Calculated properties

Within transition-state theory on r2SCAN+rVV10, the reaction O-[C4H12NSi]* + HfCl4 → O-HfCl3* + [C4H12NSi]Cl at a full inhibitor layer of bis(dimethylamino)dimethylsilane (bound by SiMe2(NMe2)2 + H* → SiC4H12N* + C2H7N; 1.7 per nm²) on a-HfO2 with an OH site density of 6.7 sites/nm² (1.19 nm² slab cell, gas phase at 10 Pa) (remark: not checked against measurements; an unconfirmed saddle; one patch of a glass that a learned potential made; with estimated vibrations) is found to have a log10 of net reaction events per site per second at 150 °C, disregarding competing reactions of -24.5, a log10 of net reaction events per site per second at 250 °C, disregarding competing reactions of -17.4 and a log10 of net reaction events per site per second at 350 °C, disregarding competing reactions of -12.5.

The reaction [C2H3O2]* + Ru(chd)(CO)3 → [C2H3O2]Ru(chd)(CO)2* + CO (Ru(chd)(CO)3 = tricarbonyl(1,3-cyclohexadiene)ruthenium) at a full inhibitor layer of acetic acid (bound by AcOH + OH* → C2H3O2* + H2O; 0.7 per nm²) on methylated a-SiO2 representing SiOCH, with surface densities of 2.8 nm⁻² for Si-CH3 and 1.4 nm⁻² for OH (1.45 nm² slab cell, gas phase at 10 Pa) was studied in transition-state theory on optB88-vdW//r2SCAN+rVV10 (remark: not checked against measurements; an unconfirmed saddle; one patch of a glass that a learned potential made; the slab may have a lower form; with estimated vibrations), where its log10 of net reaction events per site per second at 150 °C, disregarding competing reactions equals -13.7, its log10 of net reaction events per site per second at 250 °C, disregarding competing reactions equals -11.2 and its log10 of net reaction events per site per second at 350 °C, disregarding competing reactions equals -9.4.

Within transition-state theory on r2SCAN+rVV10, the reaction [C5H7O2]* + AlMe2(OiPr) → Me* + [C5H7O2]AlMe(OiPr)* (AlMe2(OiPr) = isopropoxodimethylaluminium) at a full inhibitor layer of acetylacetone (enol) (bound by Hacac → C5H7O2* + ½ H2; 2.7 per nm²) on bare W(110) (1.48 nm² cell, gas at 10 Pa) (remark: not checked against measurements; from a constrained structure, not a true saddle; the product can fall back, so it assumes a further step that takes 1 s; with estimated vibrations) is found to have a log10 of net reaction events per site per second at 150 °C, disregarding competing reactions of -7.2, a log10 of net reaction events per site per second at 250 °C, disregarding competing reactions of -8.8 and a log10 of net reaction events per site per second at 350 °C, disregarding competing reactions of -9.9.

Within transition-state theory on optB88-vdW//r2SCAN+rVV10, the reaction O-H* + MoCl5 → O-MoCl4* + HCl at a full inhibitor layer of phenol (bound by phenol + OH* → C6H5O* + H2O; 3.6 per nm²), less one molecule per cell, on a-Al2O3 with an OH site density of 7.2 sites/nm² (1.11 nm² slab cell, gas phase at 10 Pa) (remark: not checked against measurements; one patch of a glass that a learned potential made; the slab has a lower form; with estimated vibrations) is found to have a log10 of net reaction events per site per second at 250 °C, disregarding competing reactions of 3.6, a log10 of net reaction events per site per second at 400 °C, disregarding competing reactions of 3.1 and a log10 of net reaction events per site per second at 550 °C, disregarding competing reactions of 2.5.